Calculated properties

Crystal & Space group & Theory & Remark & Formation enthalpy [eV/atom] & experimental value \\
\hline
Br6CaCs2Zn & Fm-3m, No. 225 & PBE+D3 & doubtful: it includes the strain energy of another functional's geometry & -1.90 & - \\
CoAu2Ag & Pmm2 & MACE-MPA-0 (machine-learned potential) & - & 0.25 & - \\
Ge5N8Sn & Pm, No. 6 & PET-OMAD-S (machine-learned potential) & - & -0.10 & - \\
S2Se4Ti3 & P-3m1, No. 164 & PET-OMAD-S (machine-learned potential) & doubtful: it includes the strain energy of another functional's geometry & -1.22 & - \\
STe2Zn3 & I-4m2, No. 119 & GGA-PBE & - & -0.53 & - \\
PtCu2 & P-3m1 & AM05 & - & -0.08 & - \\
Ge2Pd3Pt2V3 & P3m1, No. 156 & WC & doubtful: it includes the strain energy of another functional's geometry & 0.06 & - \\
Hf3Se10Zr2 & P-3m1, No. 164 & LDA & doubtful: it includes the strain energy of another functional's geometry & -1.33 & - \\
delta-Ni2Al3 & P-3m1 & GGA-PBE & - & -0.62 & formation enthalpy = -282.6 kJ/mol (δ) \\
AsI2NaSr2 & P-6m2, No. 187 & rSCAN & - & -1.58 & - \\
CrMg2NO6 & Cmcm, No. 63 & PBE+U & - & -1.72 & - \\
rock-salt GaAs & Fm-3m & GGA-PBE & - & -0.03 & GaAs (zincblende, F-43m): formation enthalpy = -74 kJ/mol \\
B3InN4 & Pmm2, No. 25 & PBE+D3 & doubtful: it includes the strain energy of another functional's geometry & -0.09 & - \\
NiTi & P21/m, No. 11 & SCAN & doubtful: it includes the strain energy of another functional's geometry & -0.48 & NiTi (phase not stated): formation enthalpy = -67.8 kJ/mol (298 K) \\
S4Se4TaW3 & P3m1, No. 156 & GGA-PBE & doubtful: it includes the strain energy of another functional's geometry & -0.72 & - \\
BaCaHf2O6 & Fm-3m & r²SCAN & doubtful & -3.56 & - \\